Within mBJ, AlSc$_2$Ga$_3$PN$_5$ (P3) ((11-20) biaxial strain, ε$_∥$ = +4.5%, ε$_⊥$ = 0) is found to have a calculated E$_{gap}$ of 2.88 eV. the magnesium zinc selenide MgZnSe$_2$ (R3m) was studied in DFT (PBE), where its calculated lowest direct band-gap energy E$_{dir}$ equals 1.560 eV. the tantalum molybdenum oxide TaMoO$_4$ (P2$_1$/c) (+1.12% [001]/[010] shear strain) was studied in DFT (PBE), where its maximum site-projected spin moment equals 2.359 μ_B, its energy relative to the unstrained structure equals 0.413 meV/atom and its τ equals 1.092 GPa. Within PBE+U, the tin cobalt vanadium oxide SnCoVO$_4$ (Imma) is found to have a net magnetic moment μ of 0.01 μ_B/atom. the tantalum vanadium sulfide TaVS$_5$ (P2/m) was studied in DFT (PBEsol), where its a equals 4.616 angstrom, its b-axis lattice constant equals 4.121 angstrom, its c equals 14.78 angstrom, its density ρ equals 4.635 g/cc, its mean nearest-neighbor separation equals 2.290 angstrom and its cell angle beta (conventional cell) equals 90.92 degrees. Within PET-OMat-S (machine-learned potential), SnSe (P63/mmc) (remark: without LO-TO splitting) is found to have a maximum zone-center phonon frequency (no LO-TO splitting) of 145 cm^-1. Within DFT (PBEsol), the manganese telluride MnTe (Fm-3m) (remark: not the ground state) is found to have a density ρ of 6.961 g/cc, a mean nearest-neighbor separation of 2.792 angstrom, an a of 5.585 angstrom and an avg. NN distance at the Mn site (6 neighbors) of 2.792 angstrom. As measured, MnTe (hexagonal, P63/mmc) has a density of 6 g/cm³ (298 K). Within DFT (PBE), Mg2CdFeO4 (P4/mmm) (remark: doubtful: it includes the strain energy of another functional's geometry) is found to have a formation energy per atom of -1.20 eV per atom. Ta$_2$Sn intermetallic (P6$_3$/mmc) was studied in AM05 (remark: doubtful: it includes the strain energy of another functional's geometry), where its formation energy per atom equals 0.15 eV per atom. AlGaNAs (P3m1) was studied in DFT (PBEsol), where its atomic volume equals 16.1 Å³ per atom. Within DFT (PBEsol), NbNiAl$_2$ intermetallic (I-4m2) (-1.5% isotropic strain within the (001) plane) is found to have an out-of-plane strain ε$_⊥$ for the (001) orientation of 1.779 %. LiLaZn4Ge4 (P4mm) (+3% uniaxial strain along [110]) was studied in DFT (PBEsol), where its calculated E$_{gap}$ equals 0.00 eV.